Calculated properties

| Compound | Symmetry | Theory | Remark | max. atomic moment [μB] | Volume magnetization μ0M [T] | Magnitude of the spin polarization at the Fermi level [%] | Magnetic energy difference ΔE = E_other − EFM (lowest-energy other order) [meV per magnetic atom] |
|---|---|---|---|---|---|---|---|
| Ag1 Cs1 Pt1 | No. 131 | r2SCAN meta-GGA | the magnetic order is undecided | 0.27 | 0.03 | 78 | 0.0 |